Simulation summary

crystal; space group; case; theory; remark; result
Al; Fm-3m; (111) cleavage with Be replacing Al atoms at the fracture plane, 3.63 Be per nm² or 1 per 4 primitive cells of the plane, neutral cell, cut between atomic planes 2.30 Å apart; r2SCAN meta-GGA; not checked against measurements; "change in rigid work of separation per Be atom relative to the pure crystal 0.27 eV; σ_max of the rigid traction–separation curve 14.9 GPa; relative change in peak traction with respect to the pure crystal 9.4 %"
Co; P63/mmc; (0001) cleavage with Be replacing Co atoms at the fracture plane, 4.78 Be per nm² or 1 per 4 primitive cells of the plane, neutral cell, cut between atomic planes 1.98 Å apart; r²SCAN+rVV10 on rescaled PBEsol geometries; not checked against measurements; "change in rigid work of separation per Be atom relative to the pure crystal -0.25 eV; maximum traction under rigid separation (estimated at the PBEsol peak-traction opening) 35.4 GPa; relative change in cohesive strength vs. the pure crystal (estimated at the separation where the PBEsol traction peaks) -4.0 %"
Rh; Fm-3m; (111) cleavage with Be replacing Rh atoms at the fracture plane, 4.0 Be per nm² or 1 per 4 primitive cells of the plane, neutral cell, cut between atomic planes 2.19 Å apart; r²SCAN+rVV10 on r²SCAN geometries; not checked against measurements; "change in rigid work of separation per Be atom relative to the pure crystal -0.04 eV; σ_max of the rigid traction–separation curve (estimated at the r²SCAN peak position) 36.5 GPa; relative change in cohesive strength vs. the pure crystal (estimated at the r2SCAN peak-stress separation) -1.5 %"